Computed values

When the oxidative addition of the H$_{3}$Si–PH$_{2}$ bond to AlCl is calculated with CCSD(T) at the basis limit, the entrance-channel well depth is 12.62 kJ mol⁻¹, the insertion barrier height is 93.15 kJ mol⁻¹ and the ΔE$_{r}$ is -94.12 kJ mol⁻¹.
We ran OrbMol (a learned potential, on PBE0 structures) on the AlH + H$_{3}$Si–Br insertion reaction and found that its entrance-channel well depth is 8.23 kJ mol⁻¹, its insertion barrier height is 43.36 kJ mol⁻¹ and its ΔE$_{r}$ is -174.88 kJ mol⁻¹.